Relaxed structures from a DFT study of interstitial Ni at the threading edge (a-type) dislocation in GaN (P63mc)

They can include metastable forms and reference structures, such as a clean host or a free molecule. Learned potentials proposed many of the starting structures, and made any amorphous part.

The defect in the dipole's cell (Ga340N340Ni, charge +2), relaxed in r2SCAN:
681
Lattice="27.1054 0 -0.0001 1.511 27.6512 -0.0001 0 0 10.3674" pbc="T T T"
Ga 16.188 1.611 0.001
Ga 19.521 1.551 0.001
Ga 22.861 1.603 0.001
Ga 12.817 1.769 0
Ga 26.251 1.756 0
Ga 2.558 1.94 0
Ga 9.424 1.95 -0.001
Ga 7.866 4.752 -0.001
Ga 17.973 9.8 0.002
Ga 21.074 9.768 0.002
Ga 24.165 9.845 0.002
Ga 14.908 9.935 0
Ga 27.196 10.037 -0.001
Ga 19.518 12.537 0.007
Ga 22.58 12.56 0.007
Ga 16.49 12.68 0.003
Ga 25.593 12.753 0.002
Ga 13.495 12.883 0
Ga 21.038 15.255 0.011
Ga 18.035 15.404 0.011
Ga 24.035 15.45 0.011
Ga 15.06 15.645 0.005
Ga 26.998 15.75 0.005
Ga 12.068 15.851 0.002
Ga 2.906 15.962 0.001
Ga 5.972 16.046 -0.001
Ga 9.042 16.005 0
Ga 19.61 18.059 0.047
Ga 22.449 18.082 0.046
Ga 16.673 18.394 0.013
Ga 25.384 18.459 0.013
Ga 13.664 18.595 0.007
Ga 1.305 18.674 0.007
Ga 10.606 18.741 0.003
Ga 4.392 18.79 0.002
Ga 7.506 18.81 0.001
Ga 15.423 21.3 0.019
Ga 26.647 21.349 0.018
Ga 2.711 21.495 0.005
Ga 9.101 21.544 0.002
Ga 12.279 21.453 0.005
Ga 5.906 21.56 0.002
Ga 17.459 23.915 0.027
Ga 24.614 23.938 0.027
Ga 14.107 24.095 0.008
Ga 27.985 24.121 0.008
Ga 10.792 24.237 0.002
Ga 4.213 24.254 0.002
Ga 7.506 24.292 0.001
Ga 19.344 26.492 0.008
Ga 22.722 26.495 0.008
Ga 15.927 26.666 0.006
Ga 26.155 26.673 0.007
Ga 12.542 26.848 0.003
Ga 2.455 26.853 0.003
Ga 5.839 27.002 0
Ga 9.171 27 0
Ga 18.479 21.109 0.067
Ga 23.574 21.141 0.066
Ga 21.036 23.726 0.064
N 2.091 7.357 1.95
N 5.212 7.791 1.947
N 6.78 7.802 1.948
N 17.977 9.814 1.946
N 21.077 9.778 1.946
N 24.169 9.857 1.945
N 14.907 9.951 1.947
N 11.878 10.139 1.943
N 27.209 10.051 1.942
N 3.034 10.371 1.921
N 8.943 10.412 1.921
N 5.987 10.645 1.896
N 19.525 12.561 1.941
N 22.572 12.583 1.94
N 16.503 12.703 1.944
N 25.58 12.775 1.941
N 13.508 12.91 1.944
N 1.435 13.062 1.936
N 10.533 13.13 1.936
N 4.437 13.288 1.927
N 7.526 13.309 1.926
N 21.036 15.296 1.929
N 18.046 15.432 1.942
N 24.022 15.477 1.941
N 15.079 15.679 1.948
N 26.976 15.778 1.944
N 12.085 15.874 1.943
N 2.887 15.985 1.939
N 9.056 16.026 1.939
N 5.97 16.064 1.938
N 19.575 18.114 1.942
N 22.483 18.133 1.941
N 16.681 18.433 1.95
N 25.374 18.493 1.948
N 13.674 18.617 1.949
N 1.294 18.692 1.947
N 4.388 18.799 1.946
N 7.509 18.819 1.945
N 10.616 18.755 1.946
N 19.521 1.523 1.966
N 16.193 1.581 1.967
N 22.857 1.568 1.966
N 12.82 1.741 1.965
N 26.249 1.722 1.964
N 2.56 1.91 1.966
N 9.422 1.924 1.967
N 5.995 2.088 1.973
N 17.882 4.272 1.959
N 21.164 4.259 1.959
N 24.47 4.331 1.96
N 14.588 4.366 1.96
N 0.728 4.491 1.962
N 11.244 4.53 1.962
N 4.167 4.705 1.97
N 7.818 4.723 1.971
N 19.524 7.006 1.953
N 22.732 7.027 1.953
N 16.324 7.07 1.953
N 25.953 7.141 1.953
N 13.122 7.207 1.954
N 9.893 7.407 1.95
N 18.529 21.147 1.979
N 23.522 21.172 1.978
N 15.452 21.3 1.967
N 26.617 21.344 1.966
N 2.7 21.488 1.956
N 9.106 21.54 1.954
N 12.293 21.451 1.957
N 5.905 21.554 1.954
N 21.032 23.637 2.014
N 17.504 23.878 1.971
N 24.568 23.896 1.971
N 14.124 24.065 1.966
N 27.969 24.086 1.966
N 4.206 24.229 1.962
N 10.801 24.215 1.962
N 7.507 24.273 1.961
N 19.35 26.452 1.977
N 22.716 26.452 1.977
N 15.94 26.63 1.968
N 26.142 26.631 1.968
N 2.446 26.816 1.966
N 12.551 26.815 1.966
N 5.832 26.971 1.967
N 9.178 26.971 1.967
Ga 19.899 19.946 2.483
Ga 22.156 19.965 2.483
Ga 17.849 0.677 2.595
Ga 21.194 0.676 2.595
Ga 14.469 0.829 2.594
Ga 24.588 0.827 2.595
Ga 0.892 1.006 2.595
Ga 11.081 1.008 2.594
Ga 4.31 1.176 2.591
Ga 7.679 1.177 2.591
Ga 16.216 3.437 2.592
Ga 19.52 3.379 2.592
Ga 22.831 3.422 2.592
Ga 12.881 3.587 2.591
Ga 26.186 3.565 2.592
Ga 2.484 3.752 2.596
Ga 9.498 3.77 2.595
Ga 5.995 3.968 2.596
Ga 17.908 6.119 2.592
Ga 21.135 6.104 2.592
Ga 14.685 6.213 2.59
Ga 24.374 6.173 2.591
Ga 0.529 6.329 2.589
Ga 11.449 6.373 2.589
Ga 3.819 6.529 2.59
Ga 8.174 6.55 2.591
Ga 19.519 8.843 2.594
Ga 16.4 8.91 2.594
Ga 22.65 8.863 2.594
Ga 25.757 8.975 2.594
Ga 13.322 9.051 2.594
Ga 1.701 9.181 2.594
Ga 10.29 9.239 2.594
Ga 4.612 9.547 2.586
Ga 7.377 9.564 2.585
Ga 17.977 11.64 2.596
Ga 21.057 11.601 2.596
Ga 24.133 11.683 2.595
Ga 14.941 11.79 2.594
Ga 27.154 11.889 2.592
Ga 11.942 11.988 2.591
Ga 3.01 12.188 2.589
Ga 8.971 12.232 2.588
Ga 5.989 12.399 2.588
Ga 19.508 14.368 2.596
Ga 22.577 14.39 2.596
Ga 16.491 14.529 2.596
Ga 25.588 14.599 2.594
Ga 13.515 14.753 2.593
Ga 1.446 14.887 2.592
Ga 10.524 14.958 2.591
Ga 4.451 15.088 2.592
Ga 7.506 15.11 2.591
Ga 21.036 17.077 2.593
Ga 18.041 17.242 2.599
Ga 24.028 17.286 2.598
Ga 15.108 17.518 2.597
Ga 26.957 17.607 2.597
Ga 12.099 17.707 2.593
Ga 2.875 17.803 2.594
Ga 9.046 17.847 2.592
Ga 5.956 17.882 2.592
Ga 16.92 20.246 2.625
Ga 25.142 20.3 2.624
Ga 13.816 20.446 2.598
Ga 1.158 20.513 2.599
Ga 4.325 20.624 2.593
Ga 7.503 20.646 2.592
Ga 10.671 20.583 2.593
Ga 19.141 22.92 2.604
Ga 22.926 22.941 2.605
Ga 15.732 23.121 2.597
Ga 26.348 23.16 2.598
Ga 2.581 23.316 2.593
Ga 12.414 23.282 2.593
Ga 5.87 23.387 2.591
Ga 9.138 23.374 2.591
Ga 21.032 25.559 2.607
Ga 17.593 25.726 2.599
Ga 24.479 25.74 2.6
Ga 14.195 25.903 2.596
Ga 27.897 25.92 2.597
Ga 4.175 26.069 2.593
Ga 7.506 26.117 2.592
Ga 10.83 26.058 2.593
N 17.913 6.121 4.545
N 21.128 6.108 4.545
N 14.711 6.211 4.543
N 24.347 6.177 4.543
N 0.446 6.32 4.539
N 11.535 6.359 4.539
N 3.56 6.487 4.518
N 8.438 6.506 4.519
N 19.516 8.839 4.538
N 16.404 8.901 4.538
N 22.643 8.859 4.537
N 13.342 9.036 4.535
N 25.74 8.965 4.534
N 1.661 9.163 4.529
N 10.333 9.217 4.53
N 4.539 9.533 4.497
N 7.453 9.55 4.498
N 17.968 11.628 4.534
N 21.056 11.592 4.535
N 24.139 11.671 4.533
N 14.938 11.778 4.536
N 27.157 11.878 4.532
N 11.942 11.971 4.534
N 3.004 12.187 4.52
N 8.978 12.227 4.52
N 5.989 12.365 4.508
N 19.5 14.347 4.528
N 22.587 14.369 4.528
N 16.492 14.524 4.535
N 25.59 14.596 4.533
N 13.514 14.74 4.537
N 1.446 14.883 4.531
N 10.52 14.95 4.531
N 4.454 15.076 4.526
N 7.499 15.096 4.525
N 21.038 17.009 4.509
N 18.079 17.246 4.53
N 23.993 17.292 4.53
N 15.14 17.513 4.544
N 26.927 17.607 4.541
N 12.113 17.701 4.54
N 2.861 17.8 4.537
N 9.046 17.841 4.536
N 5.95 17.878 4.535
N 20.242 19.863 4.535
N 21.815 19.876 4.535
N 4.302 20.629 4.547
N 7.501 20.65 4.545
N 10.693 20.584 4.547
N 17.846 0.689 4.562
N 21.196 0.69 4.562
N 14.472 0.844 4.558
N 24.584 0.847 4.558
N 0.887 1.03 4.558
N 11.085 1.028 4.558
N 4.313 1.206 4.562
N 7.675 1.206 4.562
N 16.219 3.448 4.553
N 19.519 3.389 4.553
N 22.828 3.437 4.552
N 12.891 3.598 4.552
N 26.175 3.582 4.552
N 2.469 3.765 4.559
N 9.513 3.779 4.559
N 5.995 4.027 4.572
N 17.11 20.245 4.57
N 24.957 20.3 4.569
N 13.886 20.445 4.554
N 28.196 20.516 4.553
N 19.201 22.933 4.569
N 22.867 22.955 4.569
N 15.775 23.13 4.562
N 26.306 23.173 4.562
N 2.562 23.33 4.556
N 12.432 23.292 4.556
N 5.864 23.4 4.552
N 9.142 23.385 4.552
N 21.032 25.574 4.577
N 17.602 25.73 4.566
N 24.47 25.748 4.566
N 14.204 25.918 4.56
N 27.886 25.94 4.56
N 4.172 26.093 4.558
N 7.505 26.135 4.556
N 10.831 26.078 4.558
Ga 4.885 7.709 5.082
Ga 7.11 7.725 5.083
Ga 16.187 1.612 5.184
Ga 19.521 1.552 5.185
Ga 22.862 1.603 5.184
Ga 12.817 1.769 5.184
Ga 26.251 1.755 5.184
Ga 2.558 1.938 5.183
Ga 9.424 1.949 5.183
Ga 5.995 2.125 5.18
Ga 17.881 4.289 5.181
Ga 21.162 4.277 5.181
Ga 14.591 4.382 5.179
Ga 24.466 4.351 5.179
Ga 0.711 4.508 5.176
Ga 11.262 4.543 5.176
Ga 4.122 4.735 5.183
Ga 7.866 4.752 5.183
Ga 19.522 7.008 5.181
Ga 22.719 7.03 5.181
Ga 16.333 7.07 5.18
Ga 25.911 7.141 5.178
Ga 13.166 7.205 5.177
Ga 1.946 7.348 5.177
Ga 10.042 7.396 5.177
Ga 17.972 9.799 5.185
Ga 21.074 9.765 5.185
Ga 24.166 9.843 5.185
Ga 14.909 9.937 5.183
Ga 27.196 10.038 5.183
Ga 11.894 10.123 5.182
Ga 3.014 10.368 5.176
Ga 8.968 10.409 5.176
Ga 5.99 10.568 5.163
Ga 19.517 12.532 5.188
Ga 22.581 12.555 5.188
Ga 16.493 12.684 5.185
Ga 25.591 12.757 5.184
Ga 13.497 12.887 5.183
Ga 1.447 13.048 5.182
Ga 10.524 13.115 5.181
Ga 4.454 13.257 5.18
Ga 7.514 13.278 5.179
Ga 21.038 15.242 5.19
Ga 18.048 15.41 5.185
Ga 24.022 15.456 5.184
Ga 15.07 15.653 5.187
Ga 26.988 15.758 5.186
Ga 12.073 15.854 5.186
Ga 2.901 15.965 5.185
Ga 5.971 16.048 5.183
Ga 9.044 16.007 5.184
Ga 19.645 18.095 5.152
Ga 22.416 18.115 5.153
Ga 16.715 18.405 5.196
Ga 25.344 18.469 5.196
Ga 13.685 18.598 5.19
Ga 1.284 18.677 5.19
Ga 10.615 18.742 5.187
Ga 4.385 18.79 5.186
Ga 7.506 18.81 5.185
Ga 18.831 21.109 5.158
Ga 23.228 21.133 5.158
Ga 15.54 21.293 5.178
Ga 26.534 21.341 5.178
Ga 12.317 21.45 5.185
Ga 2.675 21.491 5.185
Ga 9.11 21.542 5.185
Ga 5.898 21.558 5.184
Ga 21.032 23.702 5.182
Ga 17.513 23.895 5.195
Ga 24.56 23.916 5.195
Ga 14.126 24.083 5.188
Ga 27.967 24.109 5.189
Ga 4.207 24.249 5.185
Ga 10.798 24.232 5.185
Ga 7.506 24.289 5.185
Ga 19.342 26.494 5.189
Ga 22.723 26.496 5.189
Ga 15.933 26.663 5.189
Ga 26.148 26.668 5.189
Ga 2.451 26.849 5.186
Ga 12.545 26.844 5.186
Ga 5.838 26.999 5.184
Ga 9.172 26.997 5.184
N 12.821 1.739 7.149
N 26.248 1.721 7.148
N 17.882 4.271 7.143
N 21.164 4.258 7.143
N 24.47 4.33 7.143
N 14.588 4.365 7.144
N 0.728 4.491 7.145
N 11.245 4.53 7.146
N 19.524 7.004 7.137
N 22.732 7.026 7.136
N 16.324 7.069 7.137
N 25.953 7.14 7.136
N 13.122 7.207 7.137
N 2.09 7.357 7.133
N 9.893 7.407 7.134
N 5.212 7.791 7.131
N 6.78 7.802 7.131
N 17.977 9.811 7.13
N 21.077 9.775 7.129
N 24.169 9.855 7.128
N 14.907 9.951 7.13
N 11.878 10.14 7.127
N 27.208 10.052 7.125
N 3.034 10.372 7.104
N 8.943 10.413 7.104
N 5.987 10.645 7.08
N 19.525 12.554 7.124
N 22.573 12.576 7.123
N 16.505 12.704 7.127
N 25.577 12.776 7.124
N 13.51 12.911 7.128
N 1.433 13.064 7.12
N 10.533 13.131 7.12
N 4.436 13.289 7.11
N 7.526 13.309 7.11
N 21.036 15.276 7.114
N 18.054 15.428 7.12
N 24.012 15.475 7.119
N 15.085 15.681 7.131
N 26.97 15.781 7.127
N 12.087 15.876 7.127
N 2.884 15.986 7.123
N 9.057 16.027 7.122
N 5.969 16.064 7.121
N 19.608 18.09 7.087
N 22.445 18.115 7.088
N 16.701 18.433 7.138
N 25.352 18.493 7.137
N 13.682 18.619 7.132
N 1.285 18.694 7.131
N 4.385 18.799 7.129
N 7.509 18.819 7.129
N 10.619 18.755 7.13
N 18.639 21.134 7.093
N 23.419 21.159 7.093
N 15.463 21.313 7.125
N 26.608 21.357 7.125
N 2.696 21.489 7.135
N 9.107 21.54 7.136
N 12.297 21.452 7.135
N 5.904 21.554 7.136
N 14.127 24.064 7.149
N 27.966 24.085 7.149
N 4.204 24.228 7.145
N 10.802 24.215 7.146
N 7.507 24.273 7.145
N 2.445 26.815 7.149
N 12.552 26.815 7.149
N 19.521 1.521 7.15
N 16.194 1.579 7.15
N 22.856 1.567 7.15
N 2.559 1.91 7.15
N 9.422 1.924 7.151
N 5.995 2.088 7.157
N 4.167 4.705 7.154
N 7.818 4.723 7.154
N 21.032 23.624 7.161
N 17.519 23.861 7.168
N 24.554 23.879 7.167
N 19.351 26.448 7.161
N 22.714 26.449 7.16
N 15.944 26.625 7.154
N 26.138 26.626 7.154
N 5.832 26.971 7.15
N 9.179 26.971 7.15
Ga 17.849 0.673 7.777
Ga 21.194 0.672 7.777
Ga 14.471 0.825 7.776
Ga 24.586 0.823 7.776
Ga 0.892 1.005 7.777
Ga 11.081 1.007 7.777
Ga 4.31 1.176 7.775
Ga 7.679 1.177 7.775
Ga 16.217 3.435 7.775
Ga 19.52 3.378 7.775
Ga 22.831 3.421 7.775
Ga 12.881 3.586 7.775
Ga 26.185 3.564 7.775
Ga 2.484 3.752 7.779
Ga 9.498 3.769 7.779
Ga 5.995 3.968 7.779
Ga 17.908 6.118 7.775
Ga 21.135 6.102 7.775
Ga 14.685 6.212 7.774
Ga 24.374 6.173 7.774
Ga 0.529 6.329 7.773
Ga 11.449 6.373 7.772
Ga 3.819 6.529 7.773
Ga 8.174 6.55 7.774
Ga 19.518 8.841 7.778
Ga 16.4 8.909 7.778
Ga 22.65 8.861 7.778
Ga 25.758 8.974 7.778
Ga 13.322 9.051 7.777
Ga 1.701 9.181 7.778
Ga 10.29 9.24 7.777
Ga 4.611 9.547 7.769
Ga 7.377 9.564 7.769
Ga 17.975 11.637 7.78
Ga 21.057 11.596 7.78
Ga 24.134 11.679 7.779
Ga 14.942 11.79 7.777
Ga 27.153 11.889 7.775
Ga 11.943 11.988 7.774
Ga 3.009 12.189 7.773
Ga 8.971 12.232 7.772
Ga 5.988 12.399 7.771
Ga 19.506 14.354 7.784
Ga 22.579 14.376 7.784
Ga 16.491 14.527 7.779
Ga 25.587 14.597 7.777
Ga 13.516 14.754 7.776
Ga 1.443 14.889 7.775
Ga 10.525 14.959 7.774
Ga 4.449 15.089 7.775
Ga 7.506 15.111 7.775
Ga 21.035 17.034 7.788
Ga 18.038 17.218 7.786
Ga 24.029 17.264 7.786
Ga 15.111 17.518 7.782
Ga 26.953 17.608 7.782
Ga 12.102 17.709 7.776
Ga 2.872 17.805 7.777
Ga 9.047 17.848 7.775
Ga 5.955 17.882 7.775
Ga 19.641 19.779 7.838
Ga 22.418 19.804 7.839
Ga 16.897 20.263 7.768
Ga 25.164 20.318 7.768
Ga 13.816 20.449 7.772
Ga 1.157 20.516 7.773
Ga 4.324 20.625 7.773
Ga 7.503 20.646 7.773
Ga 10.673 20.584 7.773
Ga 19.173 22.914 7.768
Ga 22.896 22.936 7.768
Ga 15.738 23.129 7.775
Ga 26.342 23.168 7.775
Ga 2.58 23.316 7.775
Ga 12.415 23.283 7.774
Ga 5.87 23.387 7.774
Ga 9.138 23.374 7.774
Ga 21.032 25.546 7.773
Ga 17.598 25.714 7.772
Ga 24.475 25.729 7.772
Ga 14.195 25.903 7.776
Ga 27.896 25.92 7.777
Ga 4.174 26.069 7.775
Ga 7.506 26.116 7.775
Ga 10.83 26.058 7.775
N 17.847 0.683 9.745
N 21.195 0.685 9.745
N 14.475 0.842 9.74
N 24.582 0.846 9.74
N 0.887 1.033 9.741
N 11.085 1.03 9.741
N 4.313 1.208 9.745
N 7.675 1.207 9.745
N 16.22 3.446 9.736
N 19.52 3.387 9.737
N 22.827 3.436 9.736
N 12.892 3.598 9.736
N 26.174 3.581 9.735
N 2.469 3.766 9.742
N 9.514 3.779 9.743
N 17.913 6.121 9.728
N 21.127 6.108 9.728
N 14.712 6.211 9.727
N 24.346 6.177 9.726
N 0.445 6.32 9.722
N 11.535 6.359 9.723
N 3.56 6.487 9.702
N 8.438 6.506 9.702
N 19.517 8.84 9.722
N 16.405 8.901 9.721
N 22.642 8.86 9.721
N 13.342 9.035 9.719
N 25.739 8.966 9.718
N 1.661 9.162 9.712
N 10.333 9.216 9.713
N 4.539 9.531 9.681
N 7.453 9.548 9.681
N 17.97 11.631 9.719
N 21.056 11.596 9.719
N 24.138 11.673 9.717
N 14.937 11.775 9.719
N 27.158 11.875 9.715
N 11.94 11.968 9.717
N 3.005 12.184 9.703
N 8.978 12.226 9.704
N 5.989 12.363 9.691
N 19.499 14.357 9.714
N 22.587 14.379 9.714
N 16.485 14.518 9.717
N 25.597 14.59 9.715
N 13.507 14.734 9.72
N 1.453 14.877 9.714
N 10.517 14.947 9.714
N 4.457 15.073 9.709
N 7.499 15.094 9.709
N 21.037 17.047 9.699
N 18.055 17.238 9.711
N 24.016 17.283 9.71
N 15.112 17.499 9.724
N 26.954 17.594 9.721
N 12.099 17.696 9.722
N 2.874 17.795 9.719
N 9.042 17.838 9.719
N 5.954 17.875 9.718
N 19.726 19.854 9.708
N 22.332 19.877 9.71
N 16.902 20.247 9.72
N 25.161 20.305 9.72
N 13.817 20.443 9.729
N 1.156 20.515 9.727
N 4.322 20.628 9.727
N 7.501 20.649 9.727
N 10.671 20.583 9.728
Ni 21.02 21.139 9.705
N 19.289 22.804 9.74
N 22.789 22.839 9.74
N 15.755 23.126 9.747
N 26.327 23.171 9.746
N 2.572 23.333 9.739
N 12.423 23.295 9.739
N 5.867 23.402 9.735
N 9.139 23.387 9.736
N 17.611 25.717 9.743
N 24.463 25.738 9.743
N 14.201 25.923 9.742
N 27.89 25.946 9.741
N 4.174 26.096 9.741
N 7.505 26.138 9.739
N 10.829 26.081 9.741
N 5.995 4.027 9.755
N 21.032 25.557 9.756
Ga 4.885 7.708 10.266
Ga 7.111 7.724 10.267
Ga 5.99 10.566 10.347
Ga 5.995 2.126 10.364
Ga 17.882 4.289 10.365
Ga 21.162 4.277 10.365
Ga 14.592 4.382 10.363
Ga 24.465 4.351 10.363
Ga 0.711 4.508 10.36
Ga 11.262 4.543 10.36
Ga 4.122 4.735 10.366
Ga 19.522 7.009 10.365
Ga 22.719 7.031 10.364
Ga 16.334 7.07 10.364
Ga 25.91 7.141 10.362
Ga 13.166 7.204 10.361
Ga 1.946 7.347 10.361
Ga 10.042 7.395 10.361
Ga 11.893 10.121 10.365
Ga 3.014 10.366 10.36
Ga 8.968 10.407 10.359
Ga 1.45 13.045 10.366
Ga 10.523 13.113 10.365
Ga 4.455 13.255 10.363
Ga 7.514 13.277 10.363
